Simulation summary

Within r2SCAN+rVV10, a slab model of the orthorhombic Pca21 HfO₂ (001) surface (free-standing, 6 cation layers) (polarization along c, 1×2 surface cell, positive and negative polar surfaces bearing 2 OH⁻ and 2 H⁺ respectively, Ca-doped (1 on Hf sites, with 1 O vacancy, per 52 Å² cell), dopants in the surface cation layer on the positive side) (remark: this method missed its lab check) is found to have a segregation energy from the film's middle (negative if favorable) of -0.560 eV per Ca.

Interstitial H next to interstitial N in wurtzite AlN (P63mc) (charge -1, spin 1/2, about Cs symmetry) was studied in DD-PBE0 on HSE06 geometries (remark: this charge is never the stable one), where its spin population summed over all Al atoms equals 0.04 electrons, its spin population summed over all H atoms equals 0.06 electrons and its spin population summed over all N atoms equals 0.90 electrons.

the polar Pca2₁ phase of Hf₀.₅Zr₀.₅O₂ with 6.25 cat.% Ho and compensating vacancies on 1.56% of O sites (zero external stress, random alloy modelled by one Hf₁₅Zr₁₅Ho₂O₆₃ SQS) was studied in r2SCAN+rVV10, where its effective coordination number of oxygen equals 3.4 and its mean bond length of oxygen atoms equals 2.140 Å.

the aqueous [NbO(O₂)(OH)₂(H₂O)₂]⁻ ion (distorted pentagonal bipyramidal, singlet, ligand bound by 2 O; ligand, in any protonation state: peroxide) was studied in ωB97M-V/SMD//B3LYP-D4 with no outer waters, where its E_HOMO equals -8.924 eV, its LUMO energy (may be a diffuse state) equals 0.779 eV, its ΔE_solv (continuum model) equals -394.3 kJ mol⁻¹ and its magnitude of the dipole moment with the center of mass as origin equals 13.94 D.